Computed values

At the DFT-HSE06 level, PtPd (Pmmn) shows a calculated band gap of 0.00 eV.

According to DFT-HSE06, VBaNaO4 (Cmcm) has a calculated band gap of 4.98 eV.

At the DFT-HSE06 level, Pd3La2Si3 (Pmmn) shows a calculated band gap of 0.00 eV.

At the DFT-HSE06 level, V5MgO12 (P1) shows a calculated band gap of 2.07 eV.

According to DFT-HSE06, ZnTlAsO4 (P21) has a calculated band gap of 4.61 eV.

At the DFT-HSE06 level, AmSe2I2 (P-1) shows a calculated band gap of 0.49 eV.

At the DFT-HSE06 level, NiCu3Se4 (I-42m) shows a calculated band gap of 0.00 eV.

According to DFT-HSE06, InTa3S6 (P63/mcm) has a calculated band gap of 0.00 eV.

According to DFT-HSE06, GaFe2YSr2O7 (Cc) has a calculated band gap of 2.25 eV.

At the DFT-HSE06 level, TiSb3P6O24 (R3) shows a calculated band gap of 1.24 eV.

According to DFT-HSE06, BiNaCs2 (Cmcm) has a calculated band gap of 0.67 eV.

At the DFT-HSE06 level, ZrGe2O6 (C2/c) shows a calculated band gap of 6.05 eV.